{"compound": "Ir(111), with a quarter layer of O in fcc hollows (2×2)", "system": "surface Ir atom (bonded to 9 Ir, and to N of the adsorbate; 1.0 Å below the adsorbate-free surface's top heavy atom; one of 2 alike) beside intact adsorbed Hf(NMe2)4, coverage 0.98 per nm²", "method": "r2SCAN on r2SCAN+rVV10 geometries", "Bader charge of Ir (ground state) [e]": 0.16, "Bader charge of Ir (with the core hole, counting its charge) [e]": -0.01}